{"formula": "InGaZnO4", "sg": "P2/m", "case": "Al on Zn's site next to N on O's site, Ga and Zn ordered in rows, charge +1, spin 1/2, on the O site with 2 Ga and 2 Zn at a mean 2.03 Å, about Cs symmetry, nucleus: Zn with 4 O at 1.93 to 2.03 Å, 2.55 Å from the atom with the most spin", "xc": "r2SCAN on HSE06 geometries", "remark": "the isotropic part lacks core polarization", "isotropic ⁶⁷Zn hyperfine coupling a [MHz]": -18.0, "axial ⁶⁷Zn hyperfine coupling b (A∥ = a + 2b) [MHz]": 2.55}